Calculated properties

| formula | symmetry | case | method | remark | result |
|---|---|---|---|---|---|
| Cu5Ni | P-3m1, No. 164 | (11-20)-oriented surface, 3.8 Å film | hybrid DFT (HSE06) | - | calculated band gap Eg 0.0 eV |
| Al6NbTi | P4/mmm, No. 123 | - | SCAN | - | D(E) averaged from about 0.4 eV below to about 0.4 eV above EF 0.527 states/eV per atom |
| ilmenite TiNiO3 | R-3, No. 148 | lanthanum substitutional on titanium, 1 in 8 | PBE0 | not the ground state | calculated width of the largest electronic gap close to EF 3.571 eV; calculated energy separation between the highest filled and lowest empty states 0.000 eV; total magnetic moment per cell 15 Bohr magnetons; highest spin moment of any atom 1.731 Bohr magnetons |
| NbTa2 | P-3m1, No. 164 | (10-10)-oriented surface, 4.0 Å film | DFT (PBEsol) | - | work function φ 4.2 eV |
| ordered KTe0.5S1.5 | P2_1/c, No. 14 | antimony substitutional on tellurium, 1 in 4 | DFT (r2SCAN) | - | calculated width of the largest electronic gap close to EF 1.615 eV; calculated energy separation between the highest filled and lowest empty states 0.610 eV |
| MgGeO3 | P2_1/m, No. 11 | nanosheet, 2 layers | r2SCAN+D3(BJ) | - | cleaving energy 0.5 J/m^2 |
| Al2BaS2Se2 | Cccm, No. 66 | arsenic substitutional on selenium, 6.25% As | hybrid DFT (HSE06) | - | lattice parameter a 6.093 angstrom; lattice parameter b 11.29 angstrom; unit-cell parameter c 11.26 angstrom; ⟨dNN⟩ (dopant site, 2-fold coordination) 2.460 angstrom; relative change in mean atomic volume 0.117 % |
| Mo2HfN3 | P6_322, No. 182 | (10-10)-oriented surface, 8.7 Å film | DFT (PBEsol) | doubtful: the differences between the cells may be largely numerical noise or rounding | work function φ 3.5 eV |
| In7As5Sb2 | C2/m, No. 12 | selenium substitutional on antimony, 1 in 4 | rev-vdW-DF2 | - | D(E) averaged from about 0.4 eV below to about 0.4 eV above EF 0.470 states/eV per atom |
| Sr2SeBr2 | R-3m, No. 166 | - | PET-OMat-S+D3(BJ) (machine-learned potential) | - | Hill-averaged shear modulus GH 11.49 GPa; Young's modulus E in the Hill approximation 29.08 GPa; elastic tensor component C11 48.83 GPa; elastic tensor component C12 13.51 GPa; elastic tensor component C13 12.60 GPa; elastic tensor component C33 22.95 GPa |
| Bi3S4 | R-3m, No. 166 | - | r2SCAN+D3(BJ) | - | D(E) averaged from about 0.4 eV below to about 0.4 eV above EF 0.325 states/eV per atom |
| Ni8YLa3 | Cm, No. 8 | neutral nickel vacancy (site 1 of 4), 36-atom cell | HSEsol | - | D(E) averaged from about 0.4 eV below to about 0.4 eV above EF 0.440 states/eV per atom |
| Tl2LiMnH6 | P-3m1 | - | DFT (PBEsol) | - | volume per atom 12 Å³/atom |
| WZnN2 | P6_3/mmc, No. 194 | (11-20)-oriented surface, 7.2 Å film | r2SCAN+SOC | doubtful: it includes the strain energy of another functional's geometry | E_surf 2.7 J/m^2 |
| Zn2Pd9V | P4/mmm, No. 123 | - | r2SCAN+SOC | - | D(E) averaged from about 0.4 eV below to about 0.4 eV above EF 0.836 states/eV per atom |
| ZnRh4Hf5 | P4/mmm, No. 123 | (110)-oriented surface, 9.3 Å film | DFT (r2SCAN) | - | work function φ 4.1 eV |